First-principles data

HSE06 gives the point defect Cu_Ag in SrAgAl6 (space group P4/mmm, No. 123) (1 out of 4) a substitution energy of -0.41 eV.
MS-PBEl gives the point defect I_Se in NbMoS3Se (space group P1, No. 1) (1 out of 6) (remark: doubtful: it includes the strain energy of another functional's geometry) a substitution energy of 0.19 eV.
r2SCAN+D3(BJ) gives the point defect Cd_In in MgAuIn (space group F-43m, No. 216) (1 out of 16) (remark: doubtful) a substitution energy of 0.35 eV.
SevenNet-l3i5+D3(BJ) (machine-learned potential) gives the point defect Te_As in In6P3As2Sb (space group P1, No. 1) (1 out of 6) a substitution energy of 0.10 eV.
PET-OMat-S (machine-learned potential) predicts that the point defect Si_Ga in AgCd2GaSe4 (space group Pm, No. 6) (1 out of 4) has a substitution energy of 1.21 eV.
PBEsol predicts that the point defect Bi_Sn (site 1 of 3) in Sn3Sb4 (space group C2/m, No. 12) (1 out of 18) has a substitution energy of 0.24 eV.
r2SCAN gives the point defect Au_Ni in Pt3Ni2CuAl6 (space group P2/m, No. 10) (1 out of 4) (remark: doubtful: it includes the strain energy of another functional's geometry) a substitution energy of 0.86 eV.
PET-OMAD-S (machine-learned potential) predicts that the point defect K_Sr in BaSrAl4 (space group F-43m, No. 216) (1 out of 4) has a substitution energy of 1.24 eV.
PBEsol predicts that the point defect Pb_Bi in PtPd4Bi (space group C2/m, No. 12) (1 out of 6) has a substitution energy of 0.01 eV.
PET-MAD-S 1.6 (machine-learned potential) predicts that the point defect As_Sb in A15 V3Sb (space group Pm-3n, No. 223) (1 out of 8) has a substitution energy of -0.93 eV.
SOGGA predicts that the point defect Pd_Cu (site 2 of 2) in Cu3In (space group I4/mmm, No. 139) (1 out of 24) (remark: doubtful: it includes the strain energy of another functional's geometry) has a substitution energy of -0.79 eV.
r2SCAN+rVV10 gives substitutional vanadium on the Ge site in CaGeO3 perovskite (space group Pnma, No. 62) (1 out of 8) a substitution energy of -2.61 eV.